CaC2 (I4/mmm) was studied in LDA, where its calculated min. direct gap equals 2.243 eV.